DFT results

crystal, system, functional, remark, result
amorphous phase of In-Ga-Zn-O with 3:2:1 cation stoichiometry, "O atom (neighbours In at 2.13 Å (which has 5 O), In at 2.16 Å (6 O), In at 2.21 Å (6 O), In at 2.35 Å (5 O)), no defects, quench #4", r2SCAN, not checked against measurements; a learned potential made the glass, initial-state O 1s binding-energy shift (relative to its element's mean in the defect-free film) -0.06 eV
a-GaZnO (Ga:Zn = 2:1), "O atom (bonded to 2 Ga and 1 Zn; 3.24 Å from the defect) at an O vacancy (charge +2; the missing O was bonded to 2 Ga and 1 Zn; nearest metals Ga at 1.9 Å, Ga at 2.2 Å, Zn at 2.5 Å, Ga at 3.4 Å and Ga at 3.5 Å)", r2SCAN, "not checked against measurements; a learned potential made the glass; without the cell's charged background, about 0.2 eV higher per unit of positive charge; with the core hole its sign may differ", initial-state O 1s binding-energy shift (relative to its element's mean in the defect-free film) -0.26 eV; initial-state O 1s binding-energy shift (relative to the same atom without the defect) -0.48 eV
amorphous In-Ga-Zn oxide (In:Ga:Zn = 2:3:1), "O atom (bonded to 2 Ga; to 2 Ga and 1 Zn without the defect; 3.49 Å from the defect) at interstitial H (charge -1; as H on metal; nearest metals Ga at 1.7 Å, Zn at 1.7 Å, Ga at 2.5 Å, In at 3.5 Å and In at 3.6 Å)", r2SCAN, "not checked against measurements; a learned potential made the glass; usually not the lowest form at this charge; includes a lasting rearrangement of the glass; without the cell's charged background, about 0.2 eV higher per unit of positive charge; with the core hole its sign may differ", initial-state O 1s binding-energy shift (relative to its element's mean in the defect-free film) -0.67 eV; initial-state O 1s binding-energy shift (relative to the same atom without the defect) -0.77 eV
amorphous Ga-Zn oxide (Ga:Zn = 5:1), "O atom (bonded to 3 Ga; 2.84 Å from the defect) at an O vacancy (charge +2; the missing O was bonded to 3 Ga and 1 Zn; nearest metals Zn at 2.3 Å, Ga at 2.4 Å, Ga at 2.5 Å, Ga at 2.6 Å and Ga at 3.2 Å)", r2SCAN, "not checked against measurements; a learned potential made the glass; includes a lasting rearrangement of the glass; without the cell's charged background, about 0.2 eV higher per unit of positive charge; with the core hole its sign may differ", initial-state O 1s binding-energy shift (relative to its element's mean in the defect-free film) 0.03 eV; initial-state O 1s binding-energy shift (relative to the same atom without the defect) -0.02 eV
a-InZnO (In:Zn = 1:3), "O atom (bonded to 1 In and 2 Zn; to 1 In and 3 Zn without the defect; 2.84 Å from the defect) at interstitial H (charge -1; as H on metal; nearest metals Zn at 1.6 Å, Zn at 1.7 Å, In at 3.0 Å, Zn at 3.0 Å and In at 3.1 Å)", r2SCAN, "not checked against measurements; a learned potential made the glass; the structure isn't a minimum in HSE06; usually not the lowest form at this charge; without the cell's charged background, about 0.2 eV higher per unit of positive charge; with the core hole its sign may differ", initial-state O 1s binding-energy shift (relative to its element's mean in the defect-free film) -0.05 eV; initial-state O 1s binding-energy shift (relative to the same atom without the defect) -0.34 eV
a-InGaO (In:Ga = 1:2), "O atom (bonded to 2 In and 1 Ga; 3.01 Å from the defect) at an O vacancy holding one H (charge -1; as H on metal; the missing O was bonded to 1 In and 2 Ga; nearest metals Ga at 1.6 Å, In at 1.7 Å, Ga at 2.1 Å, Ga at 3.2 Å and Ga at 3.8 Å)", r2SCAN, "not checked against measurements; a learned potential made the glass; metals trap two of the electrons, and in HSE06 such forms are almost never as stable as charge +1; without the cell's charged background, about 0.2 eV higher per unit of positive charge; with the core hole its sign may differ", initial-state O 1s binding-energy shift (relative to its element's mean in the defect-free film) -0.07 eV; initial-state O 1s binding-energy shift (relative to the same atom without the defect) -0.38 eV
amorphous phase of In-Ga-Zn-O with 1:4:1 cation stoichiometry, "O atom (bonded to 2 Ga and 1 Zn; 2.55 Å from the defect) at interstitial H (charge -1; as H on metal; nearest metals Zn at 1.7 Å, In at 1.8 Å, Ga at 2.8 Å, Ga at 2.9 Å and Ga at 3.4 Å)", r2SCAN, "not checked against measurements; a learned potential made the glass; usually not the lowest form at this charge; without the cell's charged background, about 0.2 eV higher per unit of positive charge; with the core hole its sign may differ", initial-state O 1s binding-energy shift (relative to its element's mean in the defect-free film) -0.34 eV; initial-state O 1s binding-energy shift (relative to the same atom without the defect) -0.31 eV
amorphous In2O3, "O atom (bonded to 3 In; 3.02 Å from the defect) at an O vacancy holding one H (charge +1; as H on metal; the missing O was bonded to 4 In; nearest metals In at 2.0 Å, In at 2.1 Å, In at 2.2 Å, In at 2.9 Å and In at 3.5 Å)", r2SCAN, "not checked against measurements; a learned potential made the glass; without the cell's charged background, about 0.2 eV higher per unit of positive charge; with the core hole its sign may differ", initial-state O 1s binding-energy shift (relative to its element's mean in the defect-free film) -0.13 eV; initial-state O 1s binding-energy shift (relative to the same atom without the defect) 0.11 eV
a-InZnO (In:Zn = 2:1), "O atom (bonded to 3 In and 1 Zn; 3.69 Å from the defect) at an O vacancy (charge +2; the missing O was bonded to 3 In; nearest metals In at 2.0 Å, In at 2.3 Å, Zn at 3.3 Å, In at 3.3 Å and In at 3.6 Å)", r2SCAN, "not checked against measurements; a learned potential made the glass; the structure isn't a minimum in HSE06; includes a lasting rearrangement of the glass; without the cell's charged background, about 0.2 eV higher per unit of positive charge; with the core hole its sign may differ", initial-state O 1s binding-energy shift (relative to its element's mean in the defect-free film) -0.14 eV; initial-state O 1s binding-energy shift (relative to the same atom without the defect) -0.10 eV
amorphous phase of In-Ga-Zn-O with 1:3:6 cation stoichiometry, "O atom (bonded to 1 Ga and 2 Zn; to 1 In, 1 Ga and 2 Zn without the defect; 3.44 Å from the defect) at an O vacancy (charge +2; the missing O was bonded to 1 In, 1 Ga and 2 Zn; nearest metals Ga at 2.2 Å, Zn at 2.2 Å, Zn at 2.3 Å, In at 2.5 Å and Zn at 2.9 Å)", r2SCAN, "not checked against measurements; a learned potential made the glass; without the cell's charged background, about 0.2 eV higher per unit of positive charge; with the core hole its sign may differ", initial-state O 1s binding-energy shift (relative to its element's mean in the defect-free film) -0.06 eV; initial-state O 1s binding-energy shift (relative to the same atom without the defect) 0.09 eV
InGaZnO4 in the amorphous phase, "O atom (bonded to 3 In and 1 Zn; 3.49 Å from the defect) at an O vacancy holding one H (charge -1; as H on metal; the missing O was bonded to 1 In and 2 Ga; nearest metals Ga at 1.7 Å, Ga at 1.8 Å, In at 2.4 Å, Zn at 2.8 Å and Zn at 3.2 Å)", r2SCAN, "not checked against measurements; a learned potential made the glass; metals trap two of the electrons, and in HSE06 such forms are almost never as stable as charge +1; without the cell's charged background, about 0.2 eV higher per unit of positive charge; with the core hole its sign may differ", initial-state O 1s binding-energy shift (relative to its element's mean in the defect-free film) 0.08 eV; initial-state O 1s binding-energy shift (relative to the same atom without the defect) -0.03 eV
amorphous Ga-Zn oxide (Ga:Zn = 1:1), "O atom (bonded to 2 Ga and 1 Zn; 3.51 Å from the defect) at interstitial H (charge -1; as H on metal; nearest metals Ga at 1.5 Å, Zn at 2.1 Å, Ga at 2.7 Å, Zn at 2.9 Å and Ga at 3.1 Å)", r2SCAN, "not checked against measurements; a learned potential made the glass; usually not the lowest form at this charge; includes a lasting rearrangement of the glass; without the cell's charged background, about 0.2 eV higher per unit of positive charge; with the core hole its sign may differ", initial-state O 1s binding-energy shift (relative to its element's mean in the defect-free film) -0.26 eV; initial-state O 1s binding-energy shift (relative to the same atom without the defect) -0.41 eV